Simulation summary

cubic Ac₃GeN in Pm3̄m, (1 1 0) face by DFT (r2SCAN) (remark: perhaps lowered by a distortion) -> surface energy 0.54 J/m²
orthorhombic Ba₂Ag₂O₅ in Pbam, (1 0 1) face by DFT (r2SCAN) -> surface energy 0.89 J/m²
η2-CuAl, (2 0 1̄) face by RPBE -> surface energy 1.15 J/m²
monoclinic Pb₁₅Zr₁₆O₄₅(TeO₃) in C2, (1 0 0) face by DFT (r2SCAN) -> surface energy 0.91 J/m²
orthorhombic Pt₂BrCl₃ in Cmc2₁, (0 1 0) face by DFT (r2SCAN) -> surface energy 0.02 J/m²
Dy2NiSn6 in Cmmm, (010) surface, no spin by DFT (r2SCAN) -> surface energy 0.90 J/m²
Y2ThSiON4 in Cmc21, (131) surface by DFT (r2SCAN) -> surface energy 1.22 J/m²
tetragonal LuSc₂WRu₄ in P4/mmm, (1 0 0) face by DFT (r2SCAN) -> surface energy 2.37 J/m²
tetragonal LiGa₂PN₄ in I4̄, (1 1 0) face by DFT (r2SCAN) -> surface energy 2.02 J/m²
hexagonal AlTaN₂ in P6₃mc, (202̄1) face by DFT (r2SCAN) (remark: may be polar) -> surface energy 2.14 J/m²
orthorhombic Tl₂TiO₃ in Pnma, (3 0 2) face by r2SCAN+rVV10 -> surface energy 0.45 J/m²
orthorhombic TiW₂Ga₂B₄ in Immm, (0 1 0) face by DFT (r2SCAN) -> surface energy 1.42 J/m²
triclinic Ni₇RhAs₇Se₈S in P1, (0 1 1̄) face, spin polarization neglected by DFT (r2SCAN) -> surface energy 0.47 J/m²
tetragonal Mg₅InAl₉Te₂₀ in I4̄, (2 1 0) face by r2SCAN+rVV10 -> surface energy 0.56 J/m²
trigonal LiTlBaMg(PO₄)₂(SO₄) in P3̄, (0001) face by r2SCAN+rVV10 -> surface energy 0.14 J/m²
sulvanite-type Cu3VTe4 in P-43m, (111) surface by DFT (r2SCAN) (remark: may be polar) -> surface energy 0.53 J/m²
rhombohedral Lu₆Zr₁₃N₂₀ in R3̄m, (0001) face by DFT (r2SCAN) -> surface energy 0.46 J/m²
hexagonal Ti₇S₆ in P6₃/mmc, (0001) face by r2SCAN+D4 -> surface energy 0.21 J/m²
rhombohedral CoPd₂Pt₂ in R3̄m, (011̄5) face by DFT (r2SCAN) -> surface energy 1.66 J/m²
tetragonal Nb₅Se₄ in I4/m, (2 1 0) face by DFT (r2SCAN) (remark: perhaps lowered by a distortion) -> surface energy 0.70 J/m²
cubic indium germanate (In₂Ge₂O₇) in Fd3̄m, (3 3 1) face by r2SCAN+rVV10 (remark: may be polar) -> surface energy 1.79 J/m²
LiMg2InTe4 in Pmn21, (120) surface by r2SCAN+rVV10 -> surface energy 0.42 J/m²
tetragonal PdSbO₄ in I4₁md, (3 1 0) face by DFT (r2SCAN) -> surface energy 1.07 J/m²
Mn5SiB2 in I4/mcm, (213) surface by DFT (r2SCAN) -> surface energy 2.31 J/m²